Simulation summary

HSE06 run on AgIn0.9Ga0.1Te2 (space group I-42d), disordered solid solution finished: calculated band gap = 1.01 eV
HSE06 run on Pb0.364Mg0.636S (space group Fm-3m), disordered solid solution finished: calculated band gap = 2.32 eV